First-principles data

crystal, space group, system, theory, remark, result
Cd4Bi, P-3m1, -, PBEsol, -, formation energy 0.08 eV per atom
2H-niobium disulfide, -, +1.2% biaxial strain in the (0001) plane, BEEF-vdW, -, lowest optical phonon frequency at Γ (imaginary shown as negative) 20.09 cm⁻¹
zhangpeishanite (BaFCl), -, +3.6% shear strain between [001] and [110], HSE06, -, computed band gap 6.78 eV
Ge2PtS6, C2/m, -, rVV10, -, computed minimum direct band gap 1.006 eV
Pt-Cu-In compound Pt2CuIn, I4/mmm, -, PBEsol, without LO-TO splitting, highest Γ-point phonon frequency 199 cm⁻¹
ZnBaOSe, P6_3mc, -, r2SCAN, -, static relative permittivity 11.4
indium magnesium fluoride (InMgF3), Pm-3m, -, PBEsol, -, hole effective mass (harmonic mean over directions) 1.395 m_e; G_Hill 36.32 GPa; isotropic Young's modulus in the Voigt–Reuss–Hill (VRH) scheme 94.00 GPa; elastic stiffness constant C11 119.9 GPa; elastic stiffness constant C12 54.18 GPa
Ba-Zn-In compound Ba4ZnIn, P4/mmm, -, PBEsol, -, elastic stiffness constant C44 10.05 GPa; orientationally averaged unscreened plasma frequency 2.807 eV; free-carrier plasma energy in the ab plane 3.260 eV; unscreened plasma frequency along c 1.541 eV; (ρλ)_avg over directions 27.76 10⁻¹⁶ Ω m²; in-plane ρλ product 21.43 10⁻¹⁶ Ω m²
Sc3As2, R-3m, -, HISS, without LO-TO splitting, highest Γ-point phonon frequency 271 cm⁻¹
Y-Cu-Zn compound YCu4Zn2, I4/mmm, -, PBEsol, -, mean atomic volume 14.2 Å³/atom
Cd6ZnTe7, R3m, -, r2SCAN, -, computed band gap 1.14 eV
CoTeI, Pmmn, +2.4% uniaxial strain along [100], rVV10, -, D(E) averaged from about 0.2 eV below to about 0.2 eV above EF 0.505 states/eV per atom; energy relative to the unstrained structure 4.876 meV atom⁻¹; longitudinal stress in uniaxial tension (+) or compression (−) 2.379 GPa
barium lanthanum tin oxide (BaLa2SnO6), R3, "+3% uniaxial strain along [0001], other dimensions held", r2SCAN, -, average distance from each atom to its closest neighbor 2.217 Å; shortest center-to-vertex distance in the O coordination polyhedron 2.104 Å; d_max from O to its first coordination shell 2.549 Å
Sn2Ge3Se2S3, Cm, -, PBEsol, -, mean atomic volume 22.4 Å³/atom
CsScS2O8, P-3m1, -, r2SCAN+D3(BJ)-ATM, doubtful, hole effective mass (harmonic mean over directions) 3.822 m_e
CuSiP2, I-42d, -, HSE06, -, mean atomic volume 17.9 Å³/atom